Computed values

According to DFT (PBEsol), substitutional P on the S site (PS) (site 3 of 5) in CdHg<sub>5</sub>S<sub>5</sub>Se (space group No. 156) (1-in-15 replacement) has a calculated gap between filled and empty levels of 0.000 eV.

According to DFT (PBEsol), substitutional C on the N site (CN) (site 3 of 8) in InAl<sub>3</sub>N<sub>4</sub> (space group No. 156) (dopant: C, 12.5%) has a calculated gap between filled and empty levels of 0.000 eV.

At the B3LYP level, a neutral Sn vacancy in PbSnO3 (space group Cmcm) (30-atom cell) shows a calculated gap between filled and empty levels of 1.988 eV.

According to r2SCAN+rVV10, a neutral Sn monovacancy (VSn) (next to 6 Se) in SnSSe (space group No. 156) (simulation box of 24 atoms) has a calculated gap between filled and empty levels of 0.139 eV.

At the PBEsol+D3 level, substitutional Te on the As site (TeAs) (site 2 of 3) in Ga<sub>4</sub>As<sub>3</sub>Sb (space group No. 160) (1-in-12 replacement) shows a calculated gap between filled and empty levels of 0.000 eV.

At the HSE06@PBE level, substitutional N on the O site (NO) (site 1 of 3) in HfSi<sub>3</sub>O<sub>8</sub> (space group No. 12) (dopant: N, 12.5%) shows a calculated gap between filled and empty levels of 2.965 eV, a net spin moment of the cell of 1 μB and a largest spin moment on one atom of 0.312 μB.

At the HSEsol level, a neutral Te monovacancy (VTe) (site 2 of 6) in Sb<sub>2</sub>STe<sub>2</sub> (space group No. 156) (simulation box of 45 atoms) shows a calculated gap between filled and empty levels of 0.100 eV.

At the r2SCAN+D3(BJ) level, a neutral Te vacancy (site 3 of 3) in Mo4S4SeTe3 (space group Pm) (24-atom cell) shows a calculated gap between filled and empty levels of 0.164 eV.

According to DFT (r2SCAN), RuCuAl (space group No. 216) has a calculated gap between filled and empty levels of 0.045 eV.

At the PBE+D3 level, substitutional Ge on the Ga site (GeGa) (site 2 of 4) in InGa<sub>2</sub>N<sub>3</sub> (space group No. 156) (1-in-12 replacement) shows a calculated gap between filled and empty levels of 0.000 eV.

According to HSEsol, a neutral Pb vacancy (6-fold site) in Pb3ZrTi2O9 (space group Pm) (30-atom cell) has a calculated gap between filled and empty levels of 1.698 eV.

At the DFT (PBEsol) level, a neutral C monovacancy (VC) (site 1 of 6) in PbSi<sub>5</sub>C<sub>6</sub> (space group No. 6) (simulation box of 24 atoms) shows a calculated gap between filled and empty levels of 0.000 eV.

According to DFT (PBEsol), Sn substituting for In (next to 1 As, 2 P and 1 Sb) in In6P4SbAs (space group P2) (1 in 12) has a calculated gap between filled and empty levels of 0.000 eV.

According to DFT (PBE), a neutral Si-on-Ni antisite in NiSi3P4 (space group Fmm2) (under +0.75% of biaxial strain in the (110) plane, 32-atom cell) has a calculated gap between filled and empty levels of 0.000 eV.

At the DFT (PBEsol) level, a neutral Na monovacancy (VNa) in NaCuSe (space group No. 129) (simulation box of 24 atoms) shows a calculated gap between filled and empty levels of 0.000 eV.

According to hybrid DFT (HSE06), substitutional Si on the Ge site (SiGe) (site 7 of 7) in SnGe<sub>7</sub> (space group No. 8) (1-in-28 replacement) has a calculated gap between filled and empty levels of 0.108 eV.

According to PBE0, a neutral N vacancy in Ge2N2O (space group Cm) (30-atom cell) has a calculated gap between filled and empty levels of 1.811 eV, a net spin moment of the cell of 1 μB and a largest spin moment on one atom of 0.203 μB.

At the DFT (PBE) level, a neutral Se monovacancy (VSe) in Zr<sub>2</sub>S<sub>3</sub>Se (space group No. 164) (simulation box of 36 atoms) (remark: doubtful: the moment doesn't fit the electron count, so bands are partly filled on this k-mesh) shows a calculated gap between filled and empty levels of 0.000 eV.

According to DFT (LDA), substitutional P on the S site (PS) (next to 3 Mo) in SnMoS<sub>4</sub> (space group No. 187) (1-in-16 replacement) has a calculated gap between filled and empty levels of 0.000 eV.

At the PBE0 level, substitutional Cr on the Mo site (CrMo) in WMoO<sub>6</sub> (space group No. 99) (1-in-4 replacement) shows a calculated gap between filled and empty levels of 1.308 eV.

According to DFT (r2SCAN), Si substituting for P in B2NP (space group P3m1) (1 in 9) has a calculated gap between filled and empty levels of 0.000 eV.

At the DFT (PBE) level, 4H-Ge (space group P63/mmc) shows a calculated gap between filled and empty levels of 0.053 eV.

According to r2SCAN0, substitutional N on the O site (NO) in lithium chromite (LiCrO<sub>2</sub>) (space group No. 12) (1-in-16 replacement) has a calculated gap between filled and empty levels of 3.043 eV, a net spin moment of the cell of 1 μB and a largest spin moment on one atom of 2.477 μB.

At the PBE+D3(BJ) level, substitutional In on the Mo site (InMo) (next to 3 Se and 3 Te) in Mo<sub>2</sub>Se<sub>3</sub>Te (space group No. 156) (1-in-8 replacement) shows a calculated gap between filled and empty levels of 0.000 eV.